Calculated properties

Fe15Pd [Pm-3m], neutral hydrogen interstitial, supercell size: 32 atoms; DFT (r2SCAN); largest shift of a host atom: 0.064 Å
LaAg8Zn4 [C2/m], neutral C interstitial, 26-atom cell; DFT (r2SCAN); largest shift of a host atom: 0.166 Å
Nb8Rh [I4/mmm], neutral carbon interstitial, supercell size: 27 atoms; DFT (r2SCAN); largest shift of a host atom: 0.450 Å
Cd6S5Se [R3], neutral native sulfur interstitial, supercell size: 24 atoms; hybrid DFT (HSE06); largest shift of a host atom: 0.987 Å